We ran r2SCAN on an O atom (bonded to 2 In and 1 Zn; 2.66 Å from the defect) at interstitial H (charge -1; as H on metal; nearest metals Zn at 1.8 Å, In at 1.9 Å, Ga at 2.6 Å, Zn at 2.7 Å and Ga at 3.4 Å) in low-density a-InGaZnO4 (ρ = 5.53 g/cm³) (remark: not checked against measurements; a learned potential made the glass; usually not the lowest form at this charge; without the cell's charged background, about 0.2 eV higher per unit of positive charge; with the core hole its sign may differ) and found that its O 1s binding energy shift in the initial-state approximation, relative to the O mean in the pristine film is -0.51 eV and its initial-state chemical shift of the O 1s XPS binding energy from the same atom's defect-free value is -0.35 eV.

We ran r2SCAN on an O atom (bonded to 3 In; 3.20 Å from the defect) at interstitial H (charge +1; as a hydroxyl; nearest metals In at 2.7 Å, In at 2.7 Å, In at 2.8 Å, In at 3.2 Å and Ga at 3.4 Å) in amorphous In-Ga-Zn oxide (In:Ga:Zn = 2:1:1) (remark: not checked against measurements; a learned potential made the glass; without the cell's charged background, about 0.2 eV higher per unit of positive charge; with the core hole its sign may differ) and found that its O 1s binding energy shift in the initial-state approximation, relative to the O mean in the pristine film is -0.13 eV and its initial-state chemical shift of the O 1s XPS binding energy from the same atom's defect-free value is -0.03 eV.